Calculations on Nb3WO8 (P2/m) (-2% uniaxial strain along [010]) with GGA-PBEsol yield a cell parameter a of 4.968 Å, a unit-cell edge length b of 2.760 Å, a cell length c of 9.954 Å, a density of 7.184 g/cc, an average nearest-neighbor distance of 1.991 Å and a shortest O nearest-neighbour distance of 1.958 Å. With GGA-PBE, we obtain for Ga5P4As (R3m) (remark: doubtful) a low-frequency dielectric constant of 13.